tetragonal LaCoGe (lanthanum cobalt germanide) in P4/nmm, No. 129 by r²SCAN → modulus of elasticity in shear 36 GPa, modulus of elasticity in tension 90 GPa
tetragonal Mg10Ni3Pt27 intermetallic in I4/m, No. 87 by r²SCAN → modulus of elasticity in shear 82 GPa, modulus of elasticity in tension 215 GPa
OsBeSi in Pnma by r²SCAN → modulus of elasticity in shear 122 GPa, modulus of elasticity in tension 315 GPa
tetragonal gallium antimonate in I4_1md, No. 109 by r2SCAN+rVV10 → modulus of elasticity in shear 111 GPa, modulus of elasticity in tension 285 GPa
monoclinic Ni5AuB4 (nickel gold boride) in C2/m, No. 12 by GGA-PBEsol → modulus of elasticity in shear 84 GPa, modulus of elasticity in tension 228 GPa
orthorhombic Sc2CaTeO7 in Cmcm, No. 63 by r²SCAN → modulus of elasticity in shear 95 GPa, modulus of elasticity in tension 237 GPa
tetragonal ScNi4P3 (scandium nickel phosphide) in P4/mmm, No. 123 by r²SCAN → modulus of elasticity in shear 75 GPa, modulus of elasticity in tension 198 GPa
monoclinic Zn5Te4Se in P2_1, No. 4 by r²SCAN → modulus of elasticity in shear 26 GPa, modulus of elasticity in tension 66 GPa